Task: estimate the binary-encounter-Bethe (BEB) theory on G0W0 levels//ωB97X-D3(BJ) result for gaseous BCl2(OMe) (name: dichloro(methoxy)borane) (remark: not checked against measurements).
Answer: kiz (Maxwellian, Te = 2 eV) 1.6e-16 m³/s, kiz (Maxwellian, Te = 3 eV) 1.7e-15 m³/s, kiz (Maxwellian, Te = 5 eV) 1.4e-14 m³/s and kiz (Maxwellian, Te = 10 eV) 8e-14 m³/s

Task: estimate the binary-encounter-Bethe (BEB) theory on G0W0 levels//ωB97X-D3(BJ) result for gaseous Ge(allyl)Cl3 (name: (allyl)trichlorogermane) (remark: not checked against measurements).
Answer: kiz (Maxwellian, Te = 2 eV) 3.8e-16 m³/s, kiz (Maxwellian, Te = 3 eV) 3.6e-15 m³/s, kiz (Maxwellian, Te = 5 eV) 2.6e-14 m³/s and kiz (Maxwellian, Te = 10 eV) 1.4e-13 m³/s

Q: What does binary-encounter-Bethe (BEB) theory on G0W0 levels//ωB97X-D3(BJ) give for gaseous CdMe2 (name: dimethylcadmium) (remark: not checked against measurements)?
A: The kiz (Maxwellian, Te = 2 eV) is 3.5e-16 m³/s, the kiz (Maxwellian, Te = 3 eV) is 2.6e-15 m³/s, the kiz (Maxwellian, Te = 5 eV) is 1.6e-14 m³/s and the kiz (Maxwellian, Te = 10 eV) is 8.2e-14 m³/s.

Q: What does binary-encounter-Bethe (BEB) theory on G0W0 levels//ωB97X-D3(BJ) give for gaseous Se(NHMe)(NEtMe) (name: (ethylmethylamido)(methylamido)selenium) (remark: not checked against measurements)?
A: The kiz (Maxwellian, Te = 2 eV) is 8.7e-16 m³/s, the kiz (Maxwellian, Te = 3 eV) is 5.8e-15 m³/s, the kiz (Maxwellian, Te = 5 eV) is 3.3e-14 m³/s and the kiz (Maxwellian, Te = 10 eV) is 1.6e-13 m³/s.

Task: estimate the binary-encounter-Bethe (BEB) theory on G0W0 levels//ωB97X-D3(BJ) result for gaseous CH3CF2 (name: 1,1-difluoroethyl radical) (remark: not checked against measurements).
Answer: kiz (Maxwellian, Te = 2 eV) 7.3e-17 m³/s, kiz (Maxwellian, Te = 3 eV) 6.4e-16 m³/s, kiz (Maxwellian, Te = 5 eV) 5.1e-15 m³/s and kiz (Maxwellian, Te = 10 eV) 3.4e-14 m³/s

Task: estimate the binary-encounter-Bethe (BEB) theory on G0W0 levels//ωB97X-D3(BJ) result for gaseous RuF6 (name: ruthenium hexafluoride) (remark: not checked against measurements).
Answer: kiz (Maxwellian, Te = 2 eV) 2.5e-17 m³/s, kiz (Maxwellian, Te = 3 eV) 4.6e-16 m³/s, kiz (Maxwellian, Te = 5 eV) 5.5e-15 m³/s and kiz (Maxwellian, Te = 10 eV) 4.6e-14 m³/s

Q: What does binary-encounter-Bethe (BEB) theory on Hartree-Fock orbitals with an ωB97M-V threshold give for gaseous YCl2(NHtBu) (name: (tert-butylamido)dichloroyttrium) (remark: not checked against measurements)?
A: The kiz (Maxwellian, Te = 2 eV) is 4.9e-16 m³/s, the kiz (Maxwellian, Te = 3 eV) is 4.2e-15 m³/s, the kiz (Maxwellian, Te = 5 eV) is 2.9e-14 m³/s and the kiz (Maxwellian, Te = 10 eV) is 1.5e-13 m³/s.

Task: estimate the binary-encounter-Bethe (BEB) theory on G0W0 levels//ωB97X-D3(BJ) result for gaseous GeH3(OSiMe3) (name: (trimethylsiloxy)germane) (remark: not checked against measurements).
Answer: kiz (Maxwellian, Te = 2 eV) 3.3e-16 m³/s, kiz (Maxwellian, Te = 3 eV) 3.2e-15 m³/s, kiz (Maxwellian, Te = 5 eV) 2.3e-14 m³/s and kiz (Maxwellian, Te = 10 eV) 1.3e-13 m³/s

Q: What does binary-encounter-Bethe (BEB) theory on G0W0 levels//ωB97X-D3(BJ) give for gaseous ZrF(NMe2) (name: (dimethylamido)fluorozirconium) (remark: not checked against measurements; a ground state's spin is unsure)?
A: The kiz (Maxwellian, Te = 2 eV) is 1.8e-15 m³/s, the kiz (Maxwellian, Te = 3 eV) is 8e-15 m³/s, the kiz (Maxwellian, Te = 5 eV) is 3.3e-14 m³/s and the kiz (Maxwellian, Te = 10 eV) is 1.3e-13 m³/s.

Q: What does binary-encounter-Bethe (BEB) theory on G0W0 levels//ωB97X-D3(BJ) give for gaseous CrBr3 (name: chromium tribromide) (remark: not checked against measurements)?
A: The kiz (Maxwellian, Te = 2 eV) is 4.5e-16 m³/s, the kiz (Maxwellian, Te = 3 eV) is 3.9e-15 m³/s, the kiz (Maxwellian, Te = 5 eV) is 2.5e-14 m³/s and the kiz (Maxwellian, Te = 10 eV) is 1.2e-13 m³/s.

Task: estimate the binary-encounter-Bethe (BEB) theory on G0W0 levels//ωB97X-D3(BJ) result for gaseous MnF4 (name: manganese tetrafluoride) (remark: not checked against measurements).
Answer: kiz (Maxwellian, Te = 2 eV) 1.9e-17 m³/s, kiz (Maxwellian, Te = 3 eV) 3.3e-16 m³/s, kiz (Maxwellian, Te = 5 eV) 3.9e-15 m³/s and kiz (Maxwellian, Te = 10 eV) 3.2e-14 m³/s

Task: estimate the binary-encounter-Bethe (BEB) theory on G0W0 levels//ωB97X-D3(BJ) result for gaseous InCl(OtBu) (name: (tert-butoxo)chloroindium) (remark: not checked against measurements).
Answer: kiz (Maxwellian, Te = 2 eV) 5.3e-16 m³/s, kiz (Maxwellian, Te = 3 eV) 4.3e-15 m³/s, kiz (Maxwellian, Te = 5 eV) 2.8e-14 m³/s and kiz (Maxwellian, Te = 10 eV) 1.5e-13 m³/s

Q: What does binary-encounter-Bethe (BEB) theory on G0W0 levels//ωB97X-D3(BJ) give for gaseous GaCl(OEt) (name: chloro(ethoxo)gallium) (remark: not checked against measurements)?
A: The kiz (Maxwellian, Te = 2 eV) is 3.3e-16 m³/s, the kiz (Maxwellian, Te = 3 eV) is 2.8e-15 m³/s, the kiz (Maxwellian, Te = 5 eV) is 1.8e-14 m³/s and the kiz (Maxwellian, Te = 10 eV) is 9.5e-14 m³/s.

Q: What does binary-encounter-Bethe (BEB) theory on Hartree-Fock orbitals with an ωB97M-V threshold give for gaseous TiCpCl2 (name: dichloro(cyclopentadienyl)titanium) (remark: not checked against measurements)?
A: The kiz (Maxwellian, Te = 2 eV) is 5.2e-16 m³/s and the kiz (Maxwellian, Te = 3 eV) is 4.1e-15 m³/s.

Task: estimate the binary-encounter-Bethe (BEB) theory on G0W0 levels//ωB97X-D3(BJ) result for gaseous PH2(hmds) (name: (bis(trimethylsilyl)amino)phosphine) (remark: not checked against measurements).
Answer: kiz (Maxwellian, Te = 2 eV) 8.5e-16 m³/s, kiz (Maxwellian, Te = 3 eV) 7e-15 m³/s, kiz (Maxwellian, Te = 5 eV) 4.6e-14 m³/s and kiz (Maxwellian, Te = 10 eV) 2.4e-13 m³/s

Task: estimate the binary-encounter-Bethe (BEB) theory on G0W0 levels//ωB97X-D3(BJ) result for gaseous InH3 (name: indium trihydride) (remark: not checked against measurements).
Answer: kiz (Maxwellian, Te = 2 eV) 1.9e-16 m³/s, kiz (Maxwellian, Te = 3 eV) 1.5e-15 m³/s, kiz (Maxwellian, Te = 5 eV) 9.3e-15 m³/s and kiz (Maxwellian, Te = 10 eV) 4.5e-14 m³/s

Task: estimate the binary-encounter-Bethe (BEB) theory on G0W0 levels//ωB97X-D3(BJ) result for gaseous CHF3 (name: trifluoromethane) (remark: not checked against measurements).
Answer: kiz (Maxwellian, Te = 2 eV) 8.8e-18 m³/s, kiz (Maxwellian, Te = 3 eV) 1.7e-16 m³/s, kiz (Maxwellian, Te = 5 eV) 2.2e-15 m³/s and kiz (Maxwellian, Te = 10 eV) 2e-14 m³/s

Q: What does binary-encounter-Bethe (BEB) theory on G0W0 levels//ωB97X-D3(BJ) give for gaseous Rh(PF3) (name: (trifluorophosphine)rhodium) (remark: not checked against measurements)?
A: The kiz (Maxwellian, Te = 2 eV) is 6.5e-16 m³/s, the kiz (Maxwellian, Te = 3 eV) is 4e-15 m³/s, the kiz (Maxwellian, Te = 5 eV) is 2.1e-14 m³/s and the kiz (Maxwellian, Te = 10 eV) is 9.3e-14 m³/s.

Task: estimate the binary-encounter-Bethe (BEB) theory on G0W0 levels//ωB97X-D3(BJ) result for gaseous Al(O2CH)2 (name: bis(formato)aluminium) (remark: not checked against measurements).
Answer: kiz (Maxwellian, Te = 2 eV) 3.9e-16 m³/s, kiz (Maxwellian, Te = 3 eV) 2.5e-15 m³/s, kiz (Maxwellian, Te = 5 eV) 1.5e-14 m³/s and kiz (Maxwellian, Te = 10 eV) 7.7e-14 m³/s

Task: estimate the binary-encounter-Bethe (BEB) theory on Hartree-Fock orbitals with an ωB97M-V threshold result for gaseous Y(NMe2)3 (name: tris(dimethylamido)yttrium) (remark: not checked against measurements).
Answer: kiz (Maxwellian, Te = 2 eV) 1.2e-15 m³/s, kiz (Maxwellian, Te = 3 eV) 7.6e-15 m³/s, kiz (Maxwellian, Te = 5 eV) 4.2e-14 m³/s and kiz (Maxwellian, Te = 10 eV) 2e-13 m³/s

Q: What does binary-encounter-Bethe (BEB) theory on G0W0 levels//ωB97X-D3(BJ) give for gaseous Ti(NMe2)3(SMe) (name: tris(dimethylamido)(methanethiolato)titanium) (remark: not checked against measurements)?
A: The kiz (Maxwellian, Te = 2 eV) is 1.8e-15 m³/s, the kiz (Maxwellian, Te = 3 eV) is 1.1e-14 m³/s, the kiz (Maxwellian, Te = 5 eV) is 6.2e-14 m³/s and the kiz (Maxwellian, Te = 10 eV) is 2.9e-13 m³/s.

Q: What does binary-encounter-Bethe (BEB) theory on Hartree-Fock orbitals with an ωB97M-V threshold give for gaseous WCl5(py) (name: pentachloro(pyridine)tungsten) (remark: not checked against measurements; its ionization threshold is unsure)?
A: The kiz (Maxwellian, Te = 2 eV) is 5.7e-16 m³/s, the kiz (Maxwellian, Te = 3 eV) is 5.1e-15 m³/s, the kiz (Maxwellian, Te = 5 eV) is 3.6e-14 m³/s and the kiz (Maxwellian, Te = 10 eV) is 2e-13 m³/s.

Task: estimate the binary-encounter-Bethe (BEB) theory on G0W0 levels//ωB97X-D3(BJ) result for gaseous ICl3 (name: iodine trichloride) (remark: not checked against measurements).
Answer: kiz (Maxwellian, Te = 2 eV) 3.8e-16 m³/s, kiz (Maxwellian, Te = 3 eV) 3.4e-15 m³/s, kiz (Maxwellian, Te = 5 eV) 2.3e-14 m³/s and kiz (Maxwellian, Te = 10 eV) 1.2e-13 m³/s

Q: What does binary-encounter-Bethe (BEB) theory on G0W0 levels//ωB97X-D3(BJ) give for gaseous Ir(hfac)(cod) (name: (1,5-cyclooctadiene)(hexafluoroacetylacetonato)iridium) (remark: not checked against measurements)?
A: The kiz (Maxwellian, Te = 2 eV) is 1.6e-15 m³/s, the kiz (Maxwellian, Te = 3 eV) is 1e-14 m³/s, the kiz (Maxwellian, Te = 5 eV) is 6e-14 m³/s and the kiz (Maxwellian, Te = 10 eV) is 3e-13 m³/s.